Calculated properties

O₂Ge-back-bonded Ge dangling bond near the GeO2/Ge(001) interface of model 2, 1.2 Å deep in a-GeO2, measured from interface 1; HSE06 (remark: one site in one model; this method missed its lab check); +1/-1 trap level above the germanium valence band edge: 0.50 eV
wurtzite-type Al0.75Sc0.25N substituted with beryllium on 6.25% of the cation sites and compensating nitrogen vacancies on 2.08% of the nitrogen sites, zero stress, one Al33Sc12Be3N47 special quasirandom structure (SQS); PBEsol (remark: the same calculation in r2SCAN+rVV10 missed its lab check); k_t²: 16.4 %
pre-reaction adduct of MoO2Br2 and Si(OCH3)(OSiH3)3 on the gas-phase pathway to MoO(OSi(OSiH3)3)(CH3O)Br2, singlet; second reactant: a molecular model of a methoxy group; surface modeled: silica; PW6B95-D3(BJ)//ωB97X-D3(BJ) (remark: not checked against measurements); enthalpy at 298 K with respect to the infinitely separated reactants: -54.9 kJ mol⁻¹
α-quartz SiO2 (P3221), Hf on Si's site next to a vacancy of O, charge +1, spin 1/2, about C1 symmetry, nucleus: Si with 3 O at 1.58 to 1.59 Å, with the most spin; r2SCAN on HSE06 geometries (remark: this charge is never the stable one); N↑ − N↓ in the atom's Voronoi cell: 0.430 electrons
Si32P4O74 model of phosphosilicate glass with one phosphorus atom per eight silicon atoms, reaction P-O + H2 → P-H + H-O of one molecule with one P-O bond, single representative site, bond length 1.57 Å, bond angle 153° at the leaving O, nearest neighbors 4 O for the attacked P and 1 P and 1 Si for the leaving O; r2SCAN+rVV10 (remark: this method missed its lab check on reaction energies; the glass is a bond-switching model); reaction energy relative to the gas-phase molecule and the pristine glass (negative = exothermic): 0.38 eV
Al(N(CH3)2)(iPr-amd) adsorbed on Al/Ni-terminated NiAl(110), iPr-amd: N,N'-diisopropylacetamidinate; RPBE//rev-vdW-DF2 (remark: the same calculation in rev-vdW-DF2 missed its lab check); formation energy relative to Al(s), CH4(g), NH3(g) and H2(g): 9.10 eV
hcp Pb (P6_3/mmc), structure optimized with r2SCAN; HSE06; Fermi velocity averaged over the Fermi surface: 14.8 ×10⁵ m/s
Ni2Si (Pnma), Ge_Ni center, Ni 4c site with nearest-neighbor Si at 2.32 Å; LAK + defect scattering theory (remark: not checked against measurements); Δρ_0,avg/c in the dilute limit: 21.2 μΩ cm per at.%
V_O at the 180° (100) DW in polar o-phase ZrO2 (Pca2_1), DW type: tetragonal pattern conserved with no polar-layer offset, charge: 0, defect position in nonpolar parent cell: (0.25, 0.75, 0.25), site: 3-fold O, DW area per defect: 51 Å², DW motion: O stays in its cation tetrahedron; LDA on r2SCAN+rVV10 geometries (remark: not checked against measurements; depends on the cell's width); activation energy for motion of an equal area of pristine domain wall: 0.186 eV
amorphous In-Ga-Zn oxide (In:Ga:Zn = 3:1:2), O atom (bonded to 2 In, 1 Ga and 1 Zn; 2.88 Å from the defect) at interstitial H (charge +1; as a hydroxyl; nearest metals Ga at 2.7 Å, In at 2.8 Å, In at 2.8 Å, In at 2.8 Å and Zn at 2.9 Å); HSE06 on r2SCAN geometries (remark: such values missed their lab check; a learned potential made the glass; includes a lasting rearrangement of the glass; the sign means little, as η is near 1); C_Q(¹⁷O): -3.90 MHz
cyclo[CH(SiH3)CHCHCHCH] adsorbed on Si-terminated C49-TiSi2(021) (axes a < c < b); RPBE//rev-vdW-DF2 (remark: the same calculation in rev-vdW-DF2 missed its lab check); adsorption energy, with more negative values meaning stronger binding: -0.12 eV; formation energy relative to SiH4(g), CH4(g) and H2(g): 6.55 eV
N_O in a-InGaZnO4, original site bonds O–Ga 1.81 Å, O–Zn 2.00 Å, O–In 2.10 Å, E_F = E_CBM, chemical potentials from ½N2 and ½O2; r2SCAN (remark: a learned potential made the glass; not checked against measurements, and a related check on crystals missed; a single hole may be bound too weakly; one site in one model); formation energy of the defect in the 0 charge state: 4.74 eV